Computed values

Q: What does r2SCAN give for hexagonal Mn3Sn (P63/mmc, no. 194)?
A: The shear elastic modulus is 48 GPa and the E-modulus is 120 GPa.

Q: What does r2SCAN give for hexagonal Cu4 Hf3 Si2 (P-62m, no. 189)?
A: The shear elastic modulus is 90 GPa and the E-modulus is 228 GPa.

Q: What does r2SCAN give for CuIn5S8 (P-42m)?
A: The shear elastic modulus is 19 GPa and the E-modulus is 48 GPa.

Task: estimate the r2SCAN+U result for MnUO4 (Imma).
Answer: shear elastic modulus 53 GPa and E-modulus 134 GPa